Computed values

| compound | symmetry | method | result |
|---|---|---|---|
| niobium(IV) diphosphate (NbP$_2$O$_7$) | Pca2$_1$ | r2SCAN | niobium electric field gradient (V$_{zz}$) 7.98 ×10²¹ V/m²; quadrupole asymmetry parameter for niobium 0.06; modulus of the niobium nuclear quadrupole coupling e²Qq/h 61.8 MHz; highest pure quadrupole resonance frequency of niobium 10.3 MHz |
| ordered Mg$_{2.75}$Zn$_{2.25}$Cu | Cmmm | r2SCAN | copper electric field gradient (V$_{zz}$) 1.48 ×10²¹ V/m²; quadrupole asymmetry parameter for copper 0.54; modulus of the copper nuclear quadrupole coupling e²Qq/h 7.85 MHz; highest pure quadrupole resonance frequency of copper 4.11 MHz |
| Ba$_2$ScP$_2$ | Ibam | r2SCAN+rVV10 | barium electric field gradient (V$_{zz}$) -8.19 ×10²¹ V/m²; quadrupole asymmetry parameter for barium 0.01; modulus of the barium nuclear quadrupole coupling e²Qq/h 46.7 MHz; highest pure quadrupole resonance frequency of barium 23.4 MHz; scandium electric field gradient (V$_{zz}$) -3.44 ×10²¹ V/m²; quadrupole asymmetry parameter for scandium 0.36 |
| Gd2GaGe | Amm2 | r2SCAN | gallium electric field gradient (V$_{zz}$) -6.14 ×10²¹ V/m²; quadrupole asymmetry parameter for gallium 0.85; modulus of the gallium nuclear quadrupole coupling e²Qq/h 25.4 MHz; highest pure quadrupole resonance frequency of gallium 14.1 MHz; germanium electric field gradient (V$_{zz}$) -6.09 ×10²¹ V/m²; quadrupole asymmetry parameter for germanium 0.53 |